r2SCAN+rVV10 gives the rubidium copper arsenide Rb5CuAs2 (space group P63/mmc, no. 194) an electric field gradient V_zz at Cu of -8.86 ×10²¹ V/m², an EFG asymmetry parameter η at the Cu site of 0.00, an absolute value of the nuclear quadrupole coupling constant of copper of 47.1 MHz, a maximum copper nuclear quadrupole resonance (NQR) frequency of 23.6 MHz, an electric field gradient V_zz at As of 0.42 ×10²¹ V/m² and an EFG asymmetry parameter η at the As site of 0.00.
r2SCAN+rVV10 predicts that the Sr-Ga-Bi compound Sr4GaBi4 (space group P42/nmc, no. 137) has an electric field gradient V_zz at Sr of -1.62 ×10²¹ V/m², an EFG asymmetry parameter η at the Sr site of 0.55, an absolute value of the nuclear quadrupole coupling constant of strontium of 11.9 MHz, a maximum strontium nuclear quadrupole resonance (NQR) frequency of 1.94 MHz, an electric field gradient V_zz at Ga of 0.54 ×10²¹ V/m² and an EFG asymmetry parameter η at the Ga site of 0.00.
DFT-r2SCAN gives Sr2GdRuO6 (space group C2/m) an electric field gradient V_zz at Sr of -4.27 ×10²¹ V/m², an EFG asymmetry parameter η at the Sr site of 0.62, an absolute value of the nuclear quadrupole coupling constant of strontium of 31.5 MHz, a maximum strontium nuclear quadrupole resonance (NQR) frequency of 5.08 MHz, an electric field gradient V_zz at Gd of -5.68 ×10²¹ V/m² and an EFG asymmetry parameter η at the Gd site of 0.35.
DFT-r2SCAN predicts that the Ti-W-Ga compound Ti2WGa (space group P4/mmm, no. 123) has an electric field gradient V_zz at Ga of -3.87 ×10²¹ V/m², an EFG asymmetry parameter η at the Ga site of 0.00, an absolute value of the nuclear quadrupole coupling constant of gallium of 16.0 MHz and a maximum gallium nuclear quadrupole resonance (NQR) frequency of 8.00 MHz.
r2SCAN+U predicts that the cesium chromium fluoride Cs3CrF7 (space group Pbam, no. 55) has an electric field gradient V_zz at Cr of 11.0 ×10²¹ V/m², an EFG asymmetry parameter η at the Cr site of 0.10, an absolute value of the nuclear quadrupole coupling constant of chromium of 40.1 MHz and a maximum chromium nuclear quadrupole resonance (NQR) frequency of 20.1 MHz.
r2SCAN+rVV10 gives PbH2F6 (space group C2/c, no. 15) an electric field gradient V_zz at Pb of -20.5 ×10²¹ V/m², an EFG asymmetry parameter η at the Pb site of 0.26, an electric field gradient V_zz at H of 2.85 ×10²¹ V/m², an EFG asymmetry parameter η at the H site of 0.04, an absolute value of the nuclear quadrupole coupling constant of hydrogen of 0.197 MHz and a maximum hydrogen nuclear quadrupole resonance (NQR) frequency of 0.150 MHz.
DFT-r2SCAN predicts that the tantalum aluminum boride Ta3AlB8 (space group P6/mmm, no. 191) has an electric field gradient V_zz at Al of 0.86 ×10²¹ V/m², an EFG asymmetry parameter η at the Al site of 0.00, an absolute value of the nuclear quadrupole coupling constant of aluminum of 3.06 MHz and a maximum aluminum nuclear quadrupole resonance (NQR) frequency of 0.919 MHz.
DFT-r2SCAN gives the Sc-V-Fe compound Sc2VFe3 (space group P63/mmc, no. 194) an electric field gradient V_zz at Sc of -0.61 ×10²¹ V/m², an EFG asymmetry parameter η at the Sc site of 0.00, an absolute value of the nuclear quadrupole coupling constant of scandium of 3.24 MHz, a maximum scandium nuclear quadrupole resonance (NQR) frequency of 0.695 MHz, an electric field gradient V_zz at V of -5.60 ×10²¹ V/m² and an EFG asymmetry parameter η at the V site of 0.00.
DFT-r2SCAN gives the Ti-Rh-Pt-In compound Ti3RhPtIn3 (space group P-6, no. 174) an electric field gradient V_zz at Ti of 4.51 ×10²¹ V/m², an EFG asymmetry parameter η at the Ti site of 0.17, an absolute value of the nuclear quadrupole coupling constant of titanium of 26.9 MHz, a maximum titanium nuclear quadrupole resonance (NQR) frequency of 5.75 MHz, an electric field gradient V_zz at Rh of 6.12 ×10²¹ V/m² and an EFG asymmetry parameter η at the Rh site of 0.83.
DFT-r2SCAN gives Ba5Ge2As (space group I4/mcm, no. 140) an electric field gradient V_zz at Ge of 11.7 ×10²¹ V/m², an EFG asymmetry parameter η at the Ge site of 0.20, an absolute value of the nuclear quadrupole coupling constant of germanium of 55.5 MHz, a maximum germanium nuclear quadrupole resonance (NQR) frequency of 9.23 MHz, an electric field gradient V_zz at As of 4.33 ×10²¹ V/m² and an EFG asymmetry parameter η at the As site of 0.00.
DFT-r2SCAN predicts that the Ti-Cu-Ga compound Ti3Cu2Ga4 (space group C2/m, no. 12) has an electric field gradient V_zz at Cu of 0.60 ×10²¹ V/m², an EFG asymmetry parameter η at the Cu site of 0.20, an absolute value of the nuclear quadrupole coupling constant of copper of 3.22 MHz and a maximum copper nuclear quadrupole resonance (NQR) frequency of 1.62 MHz.
DFT-r2SCAN gives IrRh2Co2Ca2B4 (space group Fmmm, no. 69) an electric field gradient V_zz at Ca of 3.22 ×10²¹ V/m², an EFG asymmetry parameter η at the Ca site of 0.66, an absolute value of the nuclear quadrupole coupling constant of calcium of 3.18 MHz, a maximum calcium nuclear quadrupole resonance (NQR) frequency of 0.649 MHz, an electric field gradient V_zz at Co of 2.37 ×10²¹ V/m² and an EFG asymmetry parameter η at the Co site of 0.45.